- Cs$_{3}$Cu$_{2}$I$_{5}$ [Pnma]: r2SCAN+rVV10 electron effective mass 0.34 m_e
- Fe$_{7}$Ti$_{5}$O$_{18}$ [P1]: r2SCAN+U electron effective mass 48.00 m_e
- elpasolite Cs$_{2}$NaSmCl$_{6}$: r2SCAN+rVV10 electron effective mass 1.70 m_e
- KHg$_{2}$InSe$_{4}$ [I222]: r2SCAN+rVV10 electron effective mass 0.27 m_e